* a regular O atom near the interface of amorphous HfO2 on amorphous InGaZnO4, 2.7 Å into the amorphous InGaZnO4 from interface 1, total charge +1, reaction: O-H → H on another O, sought towards the channel's middle: r2SCAN meta-GGA (remark: one path at one site in one model; may include a change elsewhere in the stack; only H's modes are counted, with one too many at the saddle; not checked against measurements) ZPE correction to Ea,fwd with ordinary hydrogen (protium) -0.125 eV, ZPE(TS) − ZPE(initial state), D isotope -0.088 eV, zero-point correction to the reverse barrier with hydrogen -0.132 eV, ZPVE correction to the reverse reaction barrier with D -0.093 eV, ZPE correction to ΔE_rxn with ordinary hydrogen (protium) 0.007 eV, zero-point energy correction to the reaction energy, with deuterium 0.005 eV
* single Co adatom on free-standing graphene with a divacancy whose reconstruction gives three five-membered and three seven-membered rings, where it lands: r²SCAN+rVV10 Bader charge of Co 0.71 e, shortest Co-C distance 1.82 Å
* N at the coincidence interface of Cu(111) with β-Si3N4(0001), one solute atom per 0.50 nm², matched at 9:1 surface cells, rotated by 0°, Si3N4 strained by -0.3% and -0.3%: r2SCAN meta-GGA (remark: not checked against measurements; an idealized interface, with no sites tried inside the Si3N4; may not be fully relaxed; the conductor would break within itself first; the fracture surfaces are metastable) free-surface segregation energy (interstitial, bulk Cu reference, solute on the Cu fracture face, negative = binding) -1.33 eV
* hexagonal MoNiP2 [P63/mmc, No. 194], r2SCAN structure: HSE06 + Boltzmann transport with a constant mean free path (remark: not checked against measurements) transverse orbital magnetoresistance Δρ/ρ at Bλ = 100 T nm (averaged over three axes) 1.4 %, transverse orbital magnetoresistance Δρ/ρ at Bλ = 1000 T nm (averaged over three axes) 65 %, longitudinal orbital magnetoresistance Δρ/ρ at Bℓ = 100 T nm, averaged over three axes 0.66 %, longitudinal orbital magnetoresistance Δρ/ρ at Bℓ = 1000 T nm, averaged over three axes 12 %
* amorphous In-Ga-Zn-O (In:Ga:Zn = 1:3:2), O atom (neighbours Ga at 1.81 Å (which has 4 O), In at 2.11 Å (5 O), In at 2.24 Å (6 O)), defect-free, quenched sample 4: r²SCAN ΔSCF (remark: not checked against measurements; a learned potential made the glass) O 1s BE shift vs. mean O BE of the defect-free film -0.67 eV
* gaseous GeCl3(dmp)⁻, doublet, anion of: trichloro(3-dimethylaminopropyl)germane: ωB97X-D3(BJ) Hirshfeld charge on Ge 0.24 e, least positive Hirshfeld partial charge among the chlorine atoms -0.36 e, highest q_Hirshfeld among the Cl atoms -0.31 e, Hirshfeld charge on the 3-dimethylaminopropyl ligand -0.21 e, spin population (Hirshfeld) of the germanium atom 0.48, minimum Hirshfeld spin population on any Cl atom 0.08
* non-crystalline HfF4, reaction Hf(CH3)2* + 2 F* → Hf vacancy + HfF2(CH3)2(g) at a top Hf atom (originally bonded to 6 F), 1.39 nm² cell: rev-vdW-DF2//r²SCAN+rVV10 (remark: not checked against measurements; one site of one small amorphous model) energy required for desorption of the etch product 2.17 eV
* interstitial O in amorphous In-Ga-Zn oxide (In:Ga:Zn = 4:1:1), at a site where it rests at charge 0 as a peroxide ion, with O bonded to Ga at 1.94 Å, Zn at 2.11 Å, In at 2.47 Å, and O bonded to In at 2.25 Å, In at 2.29 Å, Fermi level at the conduction band minimum, against ½O2: r2SCAN meta-GGA (remark: a learned potential made the glass; not checked against measurements, and a related check on crystals missed; one site in one model) E^f (q = 0) 0.72 eV, E^f (q = -2) -0.36 eV
* Gd-doped tetragonal (P42/nmc) HfO2 with Gd on 6.25% of cation sites and compensating vacancies on 1.56% of O sites, clamped to the polar phase's (001) plane at +2% biaxial strain, in its own lowest orientation, one quasi-random Hf30Gd2O63 cell: r2SCAN meta-GGA (remark: not checked against measurements; the tetragonal cell is distorted, and is tetragonal only on average) shortest axis of the pseudocubic unit cell 5.096 Å, second-longest pseudocubic lattice parameter 5.150 Å, longest pseudocubic lattice parameter 5.372 Å
* loss of F⁻ from GaFBr2 on gas-phase electron attachment to leave neutral GaBr2: PBE0-D3(BJ)//ωB97X-D3(BJ) (remark: not checked against measurements) thermochemical onset at 0 K 1.71 eV
* SiH* on Ru/Si-terminated RuSi(110) (CsCl-type), 0.97 nm² cell: rev-vdW-DF2 (remark: not checked against measurements; the surface itself rearranges) mean formation energy per adsorbate at 6.2 per nm², against SiH4(g) and H2(g) -0.69 eV, mean formation energy per adsorbate at 10.3 per nm², against SiH4(g) and H2(g) -0.53 eV, mean formation energy per adsorbate at 12.3 per nm², against SiH4(g) and H2(g) -0.38 eV, mean formation energy per adsorbate at 14.4 per nm², against SiH4(g) and H2(g) -0.29 eV, mean formation energy per adsorbate at 16.5 per nm², against SiH4(g) and H2(g) -0.12 eV
* polar Pca2₁ phase of ZrO2 with 6.25 cat.% Gd and compensating vacancies on 1.56% of O sites, (111) film at 0% biaxial strain, one quasi-random Zr30Gd2O63 cell, uniform polarization reversal with the polar and spacer layers swapping roles: DFT-LDA (remark: the same calculation in r2SCAN+rVV10 missed its lab check; real films switch at far lower fields) Ec,int from the path's maximum slope, forward direction 7.1 MV/cm, backward intrinsic coercive field (maximum-slope estimate from the switching path) 5.7 MV/cm
* diamond cubic Si [Fd-3m, No. 227], Ti on a lattice site (Ti_Si), in its lowest form at each charge: r2SCAN meta-GGA (remark: one charge would lose its carrier to a band) acceptor ionization energy (0/-1) 0.79 eV, dε(0/-1)/dP, referenced to the VBM -2 meV/GPa, pressure coefficient of the depth of the (0/-1) charge transition level below the conduction band edge -15 meV/GPa [expt.: Si (Fd-3m): defect level above the valence band 0.26 eV (for Ti, acceptor)]
* SiCl2CH3* → CH3* + SiCl2* on Si-terminated PtSi(011) (b < a < c): optB88-vdW//rev-vdW-DF2 (remark: not checked against measurements) reaction energy for separately adsorbed reactants and products -0.20 eV
* non-crystalline Si3N4 with 4.3 surface NH2 and 4.3 surface NH per square nanometer, bis(acetylacetonato)dioxomolybdenum adsorbed on a full inhibitor layer of acetic acid (bound by AcOH + NH2* → C2H3O2* + NH3; 4.3 per nm²), 1.16 nm² cell, gas at 10 Pa: transition-state theory on ωB97M-V//r²SCAN+rVV10 (remark: not checked against measurements; one patch of a glass that a learned potential made; the slab has a lower form; with estimated vibrations) log10 θeq of the intact molecule at 250 °C, neglecting reactions -4.9
* lone Au adatom on a suspended h-BN sheet, one layer thick, with a tetravacancy of one N and its three neighbours, its 6 edge atoms replaced by O: rev-vdW-DF2 on r²SCAN+rVV10 geometries (remark: the same calculation in r2SCAN+rVV10 missed its lab check; a site away from the opening is lower) binding strength at the deepest site, measured from the isolated atom (positive if bound) 0.26 eV, energy at the most stable site relative to an adatom on the pristine sheet 0.11 eV
* wurtzite GaN, N-on-Ga antisite defect (N_Ga), charge +3, spin 1/2, about Cs symmetry, nucleus: Ga with 4 N at 1.93 to 1.95 Å, 1.95 Å from the atom with the most spin: r²SCAN on HSE06 geometries (remark: the isotropic part lacks core polarization; in a test radical the isotropic part was over 25% off the all-electron value) A_iso(⁶⁹Ga) -102 MHz, ⁶⁹Ga anisotropic hyperfine parameter b (A∥ = a + 2b) 3.40 MHz
* the (11-26) twin boundary in WC-type MoP: RPBE (remark: not checked against measurements) work of separation 2.50 J/m2
* product adduct in the gas-phase ligand-exchange reaction of ZrCl4 with AlI3 to give ZrCl3I and AlClI2, singlet: r²SCAN-D4//ωB97X-D3(BJ) (remark: not checked against measurements) H_rel (298 K, separated reactants as zero) -75.4 kJ/mol
* rutile TiO2 with 2 Al for Ti and 1 O vacancy in 8 formula units, lowest arrangement found, (101) film at -2% biaxial strain, space group P1: HSE06 on r²SCAN+rVV10 geometries (remark: not checked against measurements) calculated E_gap 3.9 eV
* antiparallel bilayer of MoS2 with its upper layer shifted 7/12 of the cell's long diagonal from AbA AcA stacking, sites lettered from the bottom, anions in capitals, AbA BaB is at 1/3: r²SCAN+rVV10 (remark: not checked against measurements) ΔE relative to AbA BaB stacking 19.49 meV per unit cell, interlayer separation measured between the facing planes of atoms 3.223 Å
* [Sb(C2H4NO2)(OH)2(H2O)] dissolved in water, roughly square pyramidal, singlet, ligand bound by 1 amine N and 1 carboxyl O; ligand, in any protonation state: glycinate: B3LYP-D4/C-PCM with no outer waters highest harmonic vibrational frequency 3840 cm-1
* amorphous In-Ga-Zn-O (In:Ga:Zn = 2:1:2), H atom (of a hydroxyl; nearest O at 0.991 and 1.72 Å; its O has Ga at 1.96 Å (which has 5 O), In at 2.25 Å (6 O), In at 2.43 Å (5 O)) at interstitial H (charge -1; as a hydroxyl; nearest metals Ga at 2.3 Å, In at 2.4 Å, In at 2.6 Å, Zn at 2.7 Å and In at 2.9 Å): LAK on r²SCAN geometries (remark: such values missed their lab check, which had only other elements; a learned potential made the glass; metals trap two of the electrons, and in HSE06 such forms are almost never as stable as charge +1) ²H quadrupole coupling constant C_Q 0.209 MHz, quadrupolar asymmetry parameter ηQ 0.12
* Ti(CH3CH(CH3)O)4(NH3) adsorbed on N/Ti-terminated TiN(100): optB88-vdW//rev-vdW-DF2 (remark: the same calculation in rev-vdW-DF2 missed its lab check) ΔE_form, energy zero set by solid Ti and CH4, H2O, NH3 and H2 gases -1.15 eV